DFT results

Compound; Space group; Case; Theory; Remark; Result
AlMe2(OiPr) adsorbed on fluorinated bixbyite Y2O3(111), with 3.1 bridging F per nm²; -; not dissociated, surface concentration 0.52E14 cm-2; RPBE-D3//r²SCAN+rVV10; "not checked against measurements; counts from the monomer, though the vapour can be largely dimers"; adsorption energy (negative if bound) -2.83 eV
iodine transfer from cyclo[C(CH₃)(SiI₂)CHCHCHCH]* to the Si-terminated ZrSi₂(021) surface (axes c < a < b), giving cyclo[C(CH₃)(SiI)CHCHCHCH]* + I*; -; -; rev-vdW-DF2; not checked against measurements; reaction energy (each species adsorbed separately) -1.05 eV
β-Si₃N₄(0001) with surface densities of 6.0 nm⁻² NH₂ and 6.0 nm⁻² NH, further modified by 1.3 nm⁻² of added HF; -; recoil ejection of NH3 from the surface, single trajectory, 0.4487 eV kick to the whole NH₃ along the outward normal, not covalently bound, N 0.64 Å below the topmost atom, 1.50 nm² surface cell at 0 K; r²SCAN molecular dynamics; may be off, as the trajectory didn't conserve energy well; "gain in potential energy (at 23.8 fs) 0.07 eV; gain in potential energy (at 49.3 fs) 0.17 eV; gain in potential energy (at 79.3 fs) 0.25 eV"
InGaZnO₄ (IGZO); P2/m, monoclinic; V_In–Mg_Zn center, cation-ordered model, 6-fold O-coordinated In site, mean neighbour distance 2.19 Å, spin moment 1 μB at charge -2 and 0 μB at charge -3; r²SCAN; "the same atoms are lower as another defect; the pair isn't bound at some charges; such values missed their lab check"; "effective phonon energy (charge -2, along the -2/-3 configuration coordinate) 25 meV; relaxation energy (charge -3, from the geometry of charge -2) 0.43 eV; Huang Rhys factor (charge -3, from the geometry of charge -2) 9.0; effective phonon energy (charge -3, along the -2/-3 configuration coordinate) 32 meV; emission width at 0 K (electron capture at charge -2) 0.38 eV"
amorphous SiO2 with 4.1 OH per nm²; -; band of the O-H stretch of hydrogen-bonded OH bonded to Hf and Si (one mode per cell) at the reacting site before the step O-H* + O-Hf(OH)3* → (O)2Hf(OH)2* + H2O (earlier: HfCl4 binds at O-H and loses Cl as HCl, then H2O replaces the grafted group's Cl with OH, releasing HCl (three times)), 1.5 nm² cell; GGA-PBEsol; "not checked against measurements; one small patch, and a learned potential made the glass"; infrared intensity (per cell, field normal to the surface) 100 km/mol
fluorinated monoclinic HfO2(-111), with 18.3 F per nm²; -; etch step *HfF4 + HF(g) → *HfF4-F + H (on 1 O) (HF splitting its H-F bond), at a site where one Hf atom starts bonded to O at 1.96, O at 1.98, O at 2.22, F at 2.01, F at 2.05, F at 2.14, F at 2.34 Å, 1.31 nm² cell; rev-vdW-DF2//r²SCAN+rVV10; "not checked against measurements; the surface is metastable, as it has a lower form"; "adsorption energy before reaction (negative if bound) -0.62 eV; reaction energy (from the separated reactants to the product) 0.70 eV"
uncovered monoclinic WO₃ (001); -; etch step ClF3(g) → ClF (on 1 O) + 2 F (each on 1 W) (ClF3 breaking its Cl-F bond), 1.08 nm² slab cell; r²SCAN+rVV10; not checked against measurements; reaction energy (from the separated reactants to the product) -1.93 eV
CH₃* on N(CH₃)₂-precovered Si-terminated t-WSi₂(112) (4.0 N(CH₃)₂ per nm²); -; slab cell with a surface area of 1.24 nm²; r²SCAN+rVV10//rev-vdW-DF2; the same calculation in rev-vdW-DF2 missed its lab check on clean surfaces; "adsorption energy (negative if bound) -2.48 eV; change in adsorption energy from the clean surface (positive if weaker) 0.39 eV"